First-principles data

scission of the B–O bond in the borosilicate glass model cluster B(OH)2-OSi(OH)3 by aqueous HF2⁻, with 4 extra explicit water molecules and 1 M etchant, via an associative route by r2SCAN-D4/SMD//B3LYP-D4 (remark: this method missed its lab check) => free energy of the pre-reaction complex with respect to the isolated reactants at 25 °C -4.3 kJ/mol, ΔG at 25 °C from the separated reactants to the first transition state (B–F bond formation with hydrogen transfer) 23.4 kJ/mol, Gibbs free energy change for forming the intermediate adduct from the separated reactants at 25 °C -6.1 kJ/mol, Gibbs energy of the B–O cleavage/H-transfer transition state TS2 at 25 °C relative to the reactants at infinite separation 23.8 kJ/mol, Gibbs energy ΔG of the post-reactive complex relative to the reactants at infinite separation (25 °C) 4.6 kJ/mol